Computed values

PBEsol predicts that SnSc4Se2S in Imma has a formation energy from the elements of -1.5 eV atom⁻¹.
r2SCAN+SOC gives Cs3K2AgSb2 (cesium potassium silver antimonide) in R-3m (remark: doubtful: it includes the strain energy of another functional's geometry) a formation energy from the elements of -0.6 eV atom⁻¹.
PET-OMAD-S (machine-learned potential) gives CaLaPd4Ga2 in P-6m2 a formation energy from the elements of -0.8 eV atom⁻¹.
HSE06 predicts that Sc3Sn3Si2 in P-62m (remark: doubtful: it includes the strain energy of another functional's geometry) has a formation energy from the elements of -0.5 eV atom⁻¹.
r²SCAN predicts that Sr5Bi2O2 in P4/mmm has a formation energy from the elements of -2.0 eV atom⁻¹.
r2SCAN+D3(BJ) gives ReMo4S9Te in Cm a formation energy from the elements of -0.8 eV atom⁻¹.
PBEsol+D3 predicts that Ga2InP2Sb in Cm (remark: doubtful: it includes the strain energy of another functional's geometry) has a formation energy from the elements of -0.2 eV atom⁻¹.
optB88-vdW gives Cu3Ag3Sn2Sb2 (copper silver tin antimonide) in Pm (remark: doubtful: it includes the strain energy of another functional's geometry) a formation energy from the elements of 0.2 eV atom⁻¹.
optPBE-vdW predicts that Ag4Cl2IBr in I-4 has a formation energy from the elements of -0.5 eV atom⁻¹.
PBEsol predicts that GaAlP2Te4Se4 in P1 has a formation energy from the elements of -0.2 eV atom⁻¹.
HSE06 predicts that KTlLiRhF6 in F-43m has a formation energy from the elements of -2.4 eV atom⁻¹.
MS-B86bl predicts that Ga3SiCP3 in Pm has a formation energy from the elements of -0.1 eV atom⁻¹.
r²SCAN gives Cu2Pd4CaSr3Ge6 in Cm a formation energy from the elements of -0.6 eV atom⁻¹.
PBEsol gives ScNb2Rh9 in P4/mmm a formation energy from the elements of -0.6 eV atom⁻¹.
LDA predicts that AuGaSe2 (gold gallium selenide) in P42/m (remark: doubtful: it includes the strain energy of another functional's geometry) has a formation energy from the elements of -0.2 eV atom⁻¹.
HSE06 gives CoAsTe in P213 a formation energy from the elements of -0.3 eV atom⁻¹.